Computed values

## orthorhombic ordered Zr$_{1.5}$Hf$_{0.5}$N [Amm2]
r2SCAN meta-GGA results
remark: doubtful
electrical resistivity at 300 K: 29.4 μΩ·cm

## orthorhombic AlBNP [Pmc2$_1$], (001)-plane biaxial strain: +3%
r2SCAN meta-GGA results
total energy per atom referenced to zero strain: 20.68 meV per atom
mean in-plane stress σ$_∥$ (positive = tensile): 8.984 GPa